Computed values

Task: estimate the r²SCAN result for TiW in P21/m, #11 (remark: metallic, and in good metals electrons carry most of the heat).
Answer: electronic contribution to the thermal conductivity at 300 K (Wiedemann–Franz law) 31 W m⁻¹ K⁻¹, Pugh's ductility index (B/G) 2.89, P-wave velocity V_P 4.94 km/s, transverse acoustic velocity 2.40 km/s, average acoustic velocity 2.70 km/s, Θ_D 318 K and theoretical minimum κ_L 0.85 W m⁻¹ K⁻¹

Task: estimate the r²SCAN result for Pt2Cu2Ge in R-3m, #166.
Answer: unscreened plasma energy of the conduction electrons 5.84 eV, smallest principal Drude plasma energy ħω_p 4.39 eV, lowest bulk plasmon energy 14.24 eV, −Re(ε)/Im(ε) at a wavelength of 633 nm 0.47, total solar absorptance of an opaque surface 40 % and daylight transmittance of a 10 nm film 33 %

Task: estimate the r²SCAN result for Sr3Zn3Bi in P63/m, #176.
Answer: ΔE_f -0.49 eV per atom

Task: estimate the r²SCAN result for Ti8Sn2Bi in C2/m, #12.
Answer: second-order elastic constant C44 43.0 GPa, second-order elastic constant C55 39.3 GPa, second-order elastic constant C66 67.2 GPa, second-order elastic constant C15 -3.5 GPa, second-order elastic constant C25 28.0 GPa and second-order elastic constant C35 -14.5 GPa

Q: What does r²SCAN give for SrC2 in Immm, #71?
A: The ⟨q_Bader⟩(Sr) is 1.59 e and the ⟨q_Bader⟩(C) is -0.80 e.

Task: estimate the r²SCAN+U result for Np2SnF11 in Ibam.
Answer: Fermi-level density of states 0.44 per eV per atom

Task: estimate the r²SCAN result for Na2MnSn2S6 in C2/m, #12.
Answer: electron effective mass 0.85 m_e

Q: What does r²SCAN give for Sc2Se in P63/mmc, #194?
A: The atomic volume is 22.6 Å³/atom.

Task: estimate the r²SCAN result for IrSi3P3 in P21, #4.
Answer: linear pressure coefficient of E_g 7.2 meV/GPa, computed bandgap volume deformation potential α_V -1.04 eV, computed hydrostatic deformation potential of the lowest direct gap (dE/d ln V) -1.37 eV and bulk modulus (K) 144 GPa

Experiment gives PbTiO3 (distorted CaTiO3 type, P4mm) a formation enthalpy of -286.5 kcal/mol (298 K). Experiment gives PbTiO3 (macedonite, tetragonal perovskite, P4mm) a density of 7.82 g/cm³.
Q: What does r²SCAN give for PbTiO3 in Imma, #74?
A: The formation energy relative to the convex hull is 29 meV/atom, the E_coh is 5.72 eV per atom, the crystal density is 8.26 g/cm³ and the spin-orbit-corrected formation energy per atom is -2.445 eV per atom.

Task: estimate the r²SCAN+rVV10 result for Na2LiIrBr6 in R3, #146.
Answer: formation energy relative to the convex hull 48 meV/atom, E_coh 3.21 eV per atom, crystal density 4.51 g/cm³ and spin-orbit-corrected formation energy per atom -1.171 eV per atom

Q: What does r²SCAN give for Pt2InAl in P63/mmc?
A: The Bader volume averaged over Pt sites is 23.3 Å^3, the Bader volume averaged over In sites is 16.1 Å^3 and the Bader volume averaged over Al sites is 5.8 Å^3.

Q: What does r²SCAN give for V5W2Al in I4/mmm, #139?
A: The atomic volume is 14.1 Å³/atom.

Task: estimate the r²SCAN+rVV10 result for HgCdI4 in P-4m2, #115.
Answer: ΔE_f -0.50 eV per atom

Q: What does r²SCAN give for Sc5Ga4 in C2/m, #12 (remark: metallic, and in good metals electrons carry most of the heat)?
A: The Pugh's ductility index (B/G) is 1.55, the P-wave velocity V_P is 5.67 km/s, the transverse acoustic velocity is 3.34 km/s, the average acoustic velocity is 3.70 km/s, the Θ_D is 403 K and the theoretical minimum κ_L is 0.92 W m⁻¹ K⁻¹.

Task: estimate the r²SCAN+U+rVV10 result for Rb2MnCl5 in I4mm.
Answer: site-projected magnetic moment of Mn 3.72 μB